Calculated properties

[DFT-r2SCAN] LiSr2CuO4 (space group P4/mmm): directional harmonic mean hole mass ⟨1/mh*⟩⁻¹ = 1.019 m₀
[DFT-HSE06] orthorhombic perovskite KNbO3, under +1.5% shear between [001] and [100] (remark: doubtful): directional harmonic mean hole mass ⟨1/mh*⟩⁻¹ = 1.526 m₀
[TASK] fcc Ar (space group Fm-3m, no. 225), at a pressure of 4 GPa (remark: doubtful): directional harmonic mean hole mass ⟨1/mh*⟩⁻¹ = 1.932 m₀
[r2SCAN+D3(BJ)] C2H8ClN5O (space group P-1) (remark: doubtful): directional harmonic mean hole mass ⟨1/mh*⟩⁻¹ = 3.769 m₀